We ran r2SCAN+rVV10 on the delafossite KCeS₂ (101̄1) surface (outermost layer half a plane of K, subsurface S) and found that its filled surface states above valence top is 0.18 eV and its tensile surface stress averaged over directions is 0.2 N/m.